crystal, space group, system, method, result
Sn4Se4Br, P-3m1, -, r²SCAN+rVV10, modulus of rigidity 14 GPa; Young's modulus (Y) 37 GPa
PtGe2, Pnnm, -, PBEsol, ω_log 13.1 meV; London magnetic penetration depth of the defect-free crystal 54 nm; coherence length ξ of the defect-free superconductor 2282 nm; λ⟨ω²⟩ 116 meV²
Sr5Mg4In4, I4/m, -, r2SCAN, volume 32 Å³ per atom
FeZn7, Fm-3m, -, r2SCAN, maximum local moment m_max 2.73 μB; volume magnetization μ0M 0.27 T; magnitude of the spin polarization at the Fermi level 1 %; E(lowest non-FM order) − E(FM) 13 meV per magnetic atom
Al9Si2O16(BO3), Pmn2_1, -, r²SCAN0, volume 10 Å³ per atom
Th4ZnGa3, Amm2, gap: HSE06, "Meep, on r²SCAN", mask-induced best-focus difference between two pitches 8.7 nm; contrast for dense lines and spaces on the mask 93.2 %
NbV2C, Cmcm, -, r2SCAN, calculated density 7.25 g/cm3; energy above the convex hull of competing phases 27 meV per atom; atomization energy per atom 6.27 eV per atom; DOS(EF) 0.43 per eV per atom
TlNbTeO6, Ima2, -, G0W0 with the Bethe-Salpeter equation (from r²SCAN), energy of the lowest-lying direct excitonic state at the G₀W₀+BSE level 4.17 eV; calculated binding energy of the exciton associated with the optical gap 0.73 eV
Hg2SiSe4, I-42m, -, r2SCAN, "r2SCAN-BTE phonon thermal conductivity at room temperature, maximised over all directions 0.68 W/m-K"
CaCrO3, Pnma, -, r2SCAN, calculated density 4.45 g/cm3; energy above the convex hull of competing phases 33 meV per atom; atomization energy per atom 5.50 eV per atom
KCdAs, P4/nmm, -, r2SCAN, modulus of rigidity 17 GPa; Young's modulus (Y) 44 GPa
ZnInGaSe4, I-4, -, r²SCAN+rVV10, calculated density 5.34 g/cm3; energy above the convex hull of competing phases 3 meV per atom; atomization energy per atom 3.34 eV per atom
Ca2Pd3Al, R-3m, (01-12) slab, r2SCAN, γ_surf 1.1 J m⁻²
Sc3CuGa2, P-3m1, (11-21) slab, r2SCAN, γ_surf 1.5 J m⁻²
CaYZn10, Pmmm, (001) slab, r2SCAN, WF 3.0 eV
CaAuIn, Pnma, -, "Ziman's formula (on r²SCAN's electron-phonon coupling, with PBEsol's spin-orbit correction)", "temperature coefficient of the phonon-limited resistivity at room temperature (r2SCAN, with any spin-orbit correction) 0.345 % per K"
RbScO2, R-3m, -, r2SCAN, calculated density 4.60 g/cm3; energy above the convex hull of competing phases -24 meV per atom; atomization energy per atom 5.55 eV per atom
KGaSb4, Pnma, -, "AMSET without the carriers' screening of phonons (r²SCAN's bands fitted to HSE06's, with spin-orbit coupling)", "fraction of hole scattering due to polar phonons in the pure crystal at 600 K 87 %; ratio of the maximum p-type power factor along the best axis to the worst-axis power factor at the same carrier concentration (AMSET, 600 K) 69.6; maximum p-type power factor along the best axis at 600 K from AMSET 26.6 μW/(cm K²); electrical conductivity σ computed with AMSET for 10¹⁹ cm⁻³ hole doping at 600 K 89 S/cm; hole drift mobility μ computed using AMSET at a carrier density of 10¹⁹ cm⁻³ and 600 K 56 cm2/V·s"
MgHgTe2, R3m, -, "derived from AMSET without the carriers' screening of phonons (r²SCAN's bands fitted to HSE06's, with spin-orbit coupling), and from the phonons' Boltzmann equation (r²SCAN)", peak n-type ZT at 600 K with the lattice thermal conductivity scaled from 300 K 0.2424
Y3Se2S2, C2/m, -, r2SCAN, ρph(300 K) along the most conductive axis 27.19 micro-ohm cm
Ag2MgSiTe4, I-4, temperature: 300, Boltzmann equation in PBEsol, isotropic average of κph at room temperature from the Peierls-Boltzmann equation at the PBEsol level 1.03 W/m-K; smallest principal value of the PBEsol BTE lattice thermal conductivity tensor at room temperature 0.98 W/m-K; max/min anisotropy ratio of κ_lat at room temperature from Boltzmann transport calculations using the PBEsol functional 1.07; average phonon linewidth-to-frequency ratio at room temperature from the Boltzmann transport equation with PBEsol 3.48 %; κC/(κP + κC) at room temperature (PBEsol phonon BTE) 7.98 %
Ruddlesden–Popper Ba3Zr2O7, -, -, r²SCANh, εs 35
Hf2CuGe4, Cmcm, -, r2SCAN, bulk modulus B0 127 GPa
Sr3SnN3, R-3, (2-1-13) surface, r2SCAN, γ_surf 0.8 J m⁻²